Computed values

We ran r2SCAN-D4//ωB97X-D3(BJ) on the gas-phase DEA channel Se(CF3) + e⁻ → Se⁻ + CF3 (remark: not checked against measurements) and found that its thermochemical threshold energy at 0 K is 0.53 eV. We ran HSE06 on r2SCAN geometries on an O atom (bonded to 3 In and 1 Ga; 3.47 Å from the defect) at an O vacancy holding two H (charge +2; as one H on metal and a hydroxyl; the missing O was bonded to 1 In, 1 Ga and 1 Zn; nearest metals Zn at 1.9 Å, Ga at 2.0 Å, In at 2.5 Å, Ga at 2.7 Å and Ga at 3.1 Å) in InGaZnO4 in the amorphous state (remark: such values missed their lab check; a learned potential made the glass; the sign means little, as η is near 1) and found that its quadrupole coupling C_Q of ¹⁷O is -2.36 MHz. We ran PBEsol ΔSCF on r2SCAN+rVV10 geometries on a C atom (in C5H7O2; bonded to 2 C and O) of reacted acetylacetone (enol) (split into C5H7O2 (on Al and N) and H (on N)) on bare AlN (10-10) substrate (coverage 1.08 per nm²) (remark: its lab check passed, but had no case like this; other products may be lower) and found that its core-level C 1s binding energy (from the vacuum level of the adsorbate-free surface, calibrated to one measured line) is 290.38 eV. When a surface Co atom (bonded to 9 Co, and to Cl of the adsorbate; 0.1 Å above the adsorbate-free surface's top heavy atom; one of 6 alike) beside intact adsorbed MoCl5 on bare (0001)-oriented cobalt surface (coverage 1.19 per nm²) is calculated with r2SCAN+rVV10 (remark: at best metastable, as a reacted form is lower), the shortest bond length Co-Co is 2.41 Å, the longest bond length Co-Co is 2.51 Å and the bond length Co-Cl (to the adsorbate) is 2.57 Å.